formula & space group & case & functional & remark & result \\
\hline
HF-dosed hydroxylated m-ZrO$_2$(001), 7.5 bridging OH/nm² before dosing and 3.7 HF/nm² adsorbed & - & removal of one surface atom as H2O(g), 1.07 nm² slab cell & HSE06//r²SCAN+rVV10 & not checked against measurements; an upper bound & removal energy (at the easiest site found, with any ligands taken from the surface) 1.02 eV \\
monoclinic HfO$_2$($\bar{1}$11) hydroxylated to 2.3 bridged and 2.3 terminal OH groups/nm² & - & surface O atom (bonded to 3 Hf, and to Hf of the adsorbate; 1.2 Å below the adsorbate-free surface's top heavy atom) beside intact adsorbed Hf(OiPr)4, at a coverage of 0.57/nm² & HSE06 ΔSCF on r²SCAN+rVV10 geometries & its lab check passed, but had no case like this & core-level O 1s binding energy (from the vacuum level of the adsorbate-free surface, calibrated to one measured line) 535.07 eV; core-level O 1s binding-energy shift (relative to the substrate's own line) -0.13 eV \\
magnesium segregated at the Ru(0001)∥Ta-terminated WC-type TaN(0001) coincidence interface & - & solute coverage 1 atom per 1.01 nm², 16:13 coincidence cell, 13.9° rotation, TaN strained 2.2% and 2.2% & RPBE & not checked against measurements; an idealized interface, with no sites tried inside the TaN & segregation energy from a substitutional site in bulk Ru (negative if bound) (most stable site) -0.35 eV \\
gas-phase dissociation Co(MeCp)(chd) → Co(MeCp) + chd & - & chd: 1,3-cyclohexadiene & B2GP-PLYP-D3(BJ)//ωB97X-D3(BJ) & not checked against measurements & bond dissociation energy at 0 K 3.67 eV \\
3C-SiC & F-43m & Zn on Si's site, 3C polytype, charge -1, spin 1/2, about C3v symmetry & DD-PBE0 on HSE06 geometries & - & net spin on all the C atoms 0.87 electrons; net spin on all the Si atoms 0.05 electrons; net spin on all the Zn atoms 0.08 electrons \\
AlN(0001) with a 75:25 OH/H$_2$O termination of the top Al atoms & - & recoil ejection of Al(OH) from the surface, Al(OH) with 3 Al-N bonds to the surface given a translational kick straight out along the normal, its Al starting 2.28 Å under the highest atom, in a 1.00 nm² cell at 0 K & RPBE on r²SCAN geometries & not checked against measurements & frozen-atom removal energy (to take neutral Al(OH) far away with every atom frozen) 8.23 eV \\
initially bare tetragonal SrTiO3(001), SrO-ended, after replacing 0.8 O per nm² by S & - & reaction O(surface) + H2S(g) → S(surface) + H2O(g), 1.21 nm² slab cell & (RPA+rSE)@PBEsol//r²SCAN+rVV10 & not checked against measurements; rSE may overbind here & mean reaction energy (from zero up to this coverage) -1.04 eV \\
gas-phase formation of Re(SiH$_3$)Cl$_4$ and HCl from ReCl$_5$ and SiH$_4$ by silylation & - & - & ωB97M-V//ωB97X-D3(BJ) & not checked against measurements; strong spin-orbit coupling is left out & activation enthalpy at 298 K (from separated reactants, triplet path) 94.1 kJ/mol \\